Calculated properties

When an In atom (neighbours O at 2.13, 2.17, 2.20, 2.20, 2.26 and 2.27 Å; nearest metal Zn at 3.18 Å; 4.9 Å from the defect) at an O vacancy holding one H (charge 0; as H on metal; the missing O was bonded to 3 In; nearest metals In at 2.0 Å, In at 2.2 Å, In at 2.4 Å, Zn at 3.4 Å and Zn at 3.5 Å) in amorphous In-Ga-Zn-O (In:Ga:Zn = 3:1:2) is calculated with LAK on r2SCAN geometries (remark: a learned potential made the glass; it may ionize in a larger cell; this form is never the stable one in HSE06), the s contribution to the local spin moment in the PAW sphere is 0.002 electrons, the atomic p spin population (PAW sphere) is 0.000 electrons and the d-orbital spin population in the atom's PAW sphere is 0.000 electrons.
When initially bare GaN(10-10), after adsorbing 2.0 HF per nm² (0.99 nm² cell) is calculated with RPBE//r2SCAN+rVV10, the surface-modification-induced change in vacuum level relative to the electrostatic potential at the slab center is 0.77 eV.
When a Cl atom (bonded to Al; accepting 2 H bonds from O) of intact adsorbed AlMe2Cl on hydroxylated MgO(111), with 13.1 bridging OH per nm² (coverage 1.09 per nm²) is calculated with r2SCAN ΔSCF on r2SCAN+rVV10 geometries (remark: not checked against measurements), the core-level Cl 2p3/2 binding-energy shift (relative to Cl bonded to Al in gaseous AlMe2Cl) is -3.55 eV, the initial-state part of the Cl 2p3/2 shift (relative to Cl bonded to Al in gaseous AlMe2Cl) is -2.55 eV and the final-state (screening) part of the Cl 2p3/2 shift (relative to Cl bonded to Al in gaseous AlMe2Cl) is -1.00 eV.
When a bilayer of WSSe (S-W-Se from the bottom) on MoSSe (Se-Mo-S from the bottom) in AbA BaB stacking (anion positions in capital letters, lowest plane first, strained to remove the lattice mismatch) is calculated with rev-vdW-DF2 (remark: not checked against measurements), the valence band maximum with respect to the top-surface vacuum level is -4.825 eV and the CBM energy referenced to the top-surface vacuum level is -3.844 eV.
When a surface Mo atom (bonded to 10 Mo, and to Si of the adsorbate; 0.1 Å above the adsorbate-free surface's top heavy atom) beside reacted SiMe3(NMe2) (split into C4H12NSi (on Mo) and CH3 (on Mo)) on clean Mo(110) (coverage 0.89 × 10¹⁴ cm⁻²) is calculated with r2SCAN ΔSCF on r2SCAN+rVV10 geometries (remark: its lab check passed, but had no case like this; other products may be lower), the binding energy Eb of the molybdenum 3d5/2 level with respect to the Fermi energy after calibration to one experimental line is 227.79 eV, the Mo 3d5/2 BE shift from the substrate signal is -0.11 eV, the initial-state Mo 3d5/2 chemical shift referenced to the substrate signal is 0.03 eV and the final-state term of ΔEB(Mo 3d5/2) relative to the substrate peak is -0.14 eV.
When a nitrogen–zinc defect pair (N(O)–Zn(i)) in wurtzite zinc oxide (charge +2, spin 1/2, about C1 symmetry, nucleus: O with 4 Zn at 1.92 to 2.02 Å, 3.22 Å from the atom with the most spin) is calculated with hybrid DFT (HSE06), the isotropic ¹⁷O HFCC is -6.20 MHz, the anisotropic part b of the ¹⁷O hyperfine interaction (A∥ = a_iso + 2b) is -7.17 MHz, the CQ(¹⁷O) is -1.04 MHz, the ηQ is 0.10, the Voronoi spin population of the atom is 0.040 electrons and the atomic s spin population ρs (PAW sphere) is 0.001 electrons.
When the reaction SiHBr2* → SiBr2* + H* on Si-terminated TiSi(210) (axes b < c < a) is calculated with RPBE//rev-vdW-DF2 (remark: not checked against measurements), the ΔEr (each adsorbed species calculated separately) is 0.17 eV.
When a Ga atom (with a share of the trapped electrons; neighbours O at 1.86, 1.89 and 1.91 Å; nearest metal Ga at 2.71 Å; 1.53 Å from the defect) at an O vacancy (charge 0; the missing O was bonded to 1 In, 2 Ga and 1 Zn; nearest metals Ga at 1.5 Å, Ga at 1.7 Å, Zn at 2.2 Å, In at 2.4 Å and Ga at 3.5 Å) in amorphous form of InGaZnO4 is calculated with DFT (r2SCAN) (remark: a learned potential made the glass), the change in atomic-sphere s occupancy Δns (same atom, with the defect minus without) is 0.07.